HSE06 on r2SCAN geometries run on amorphous InGaZnO4, O atom (bonded to 2 In and 1 Ga; to 2 In and 2 Ga without the defect; 2.08 Å from the defect) at an O vacancy (charge +2; the missing O was bonded to 2 In and 1 Ga; nearest metals Ga at 2.1 Å, In at 2.5 Å, In at 2.5 Å, Ga at 2.6 Å and Ga at 3.3 Å) (remark: such values missed their lab check; a learned potential made the glass) finished: quadrupole coupling C_Q of ¹⁷O = 5.97 MHz